{"compound": "Zr3PtGa5", "space_group": "P-62m", "method": "DFT (r2SCAN)", "ΔEf [eV atom⁻¹]": -0.7}
{"compound": "C₁₀H₁₀FeN₄O₁₀", "space_group": "P1̄", "system": "at a pressure of 3 GPa", "method": "r2SCAN+rVV10", "d_max from N to its first coordination shell [Å]": 1.366, "change in cell volume [%]": -12.19}
{"compound": "Au2Co2TeO6", "space_group": "C2/m", "system": "+4.5% biaxial strain in the (010) plane", "method": "DFT (r2SCAN)", "volume per atom [Å³ per atom]": 15}
{"compound": "Pb4 S1 Se2 Te1", "space_group": "F222", "method": "MS1", "remark": "doubtful", "hole conductivity effective mass (directional harmonic mean) [m_e]": 0.103}
{"compound": "Ag1 Ca1 Te2", "space_group": "P4/mmm", "method": "DFT (r2SCAN)", "cell length a [Å]": 4.352, "c-axis lattice parameter [Å]": 6.136, "crystal density [g/cm^3]": 5.760, "average nearest-neighbor distance ⟨dNN⟩ [Å]": 3.068}
{"compound": "V2CoAl", "space_group": "Immm", "method": "WC", "density of states N(E) averaged over approximately EF ± 0.2 eV [states/eV per atom]": 0.630, "⟨vF⟩ [10⁵ m/s]": 2.887}
{"compound": "Ni1 Pt2 Ta1", "space_group": "I4/mmm", "system": "+2% axial strain in the [001] direction", "method": "DFT-PBEsol", "density of states N(E) averaged over approximately EF ± 0.2 eV [states/eV per atom]": 0.409, "⟨vF⟩ [10⁵ m/s]": 5.040, "E(ε) − E(0) [meV per atom]": 4.672, "uniaxial normal stress (compression negative) [GPa]": 5.361}
{"compound": "Au3 Ba1 Mg2", "space_group": "P4/mmm", "method": "DFT (r2SCAN)", "ΔEf [eV atom⁻¹]": -0.6}
{"compound": "Ge1 O6 Pb1 Ti2", "space_group": "Fm3̄m", "system": "at a pressure of 8 GPa", "method": "LAK", "hole conductivity effective mass (directional harmonic mean) [m_e]": 0.475}
{"compound": "Co6 Nb6 Ta1", "space_group": "R3̄m", "system": "-1.5% (101̄0) biaxial strain", "method": "DFT-PBEsol", "volume per atom [Å³ per atom]": 14}
{"compound": "NiC2N2SeS", "space_group": "Cm", "system": "spins up-up-down", "method": "mTASK", "largest atomic spin magnetic moment [μB]": 1.535}
{"compound": "InCdCrBr6", "space_group": "P312", "method": "SevenNet-l3i5 (machine-learned potential)", "arithmetic mean of the Voigt and Reuss shear moduli [GPa]": 7.28, "Young's modulus (Voigt–Reuss–Hill average) [GPa]": 18.86, "elastic modulus C11 [GPa]": 33.73, "elastic modulus C12 [GPa]": 16.77, "elastic modulus C13 [GPa]": 8.08, "elastic modulus C33 [GPa]": 16.83}
{"compound": "Cr4 Ta3", "space_group": "I4/mmm", "method": "DFT-PBEsol", "crystal density [g/cm^3]": 12.80, "average nearest-neighbor distance ⟨dNN⟩ [Å]": 2.594, "cell length a [Å]": 3.025, "c-axis lattice parameter [Å]": 21.29, "⟨d⟩ from the Cr site to its 8 NNs [Å]": 2.611}
{"compound": "Mo1 Pt3 S8", "space_group": "C2/m", "system": "cell parameters taken from MoPt₃Se₈", "method": "DFT (LDA)", "remark": "doubtful: the average over energy may be far from the value at the Fermi level itself, and can even change the other way", "density of states N(E) averaged over approximately EF ± 0.4 eV [states/eV per atom]": 0.369}
{"compound": "Cu1 Rb1 Si2", "space_group": "P4₂/mmc", "method": "hybrid DFT (HSE06)", "ΔEf [eV atom⁻¹]": 0.6}
{"compound": "Rb3TaSeTe3", "space_group": "Cm", "system": "Cm order with 53% unlike pairs", "method": "DFT-PBEsol", "remark": "doubtful: a label or description may not fit the structure that was computed", "ΔE relative to the R3m configuration [meV per atom]": -2.584}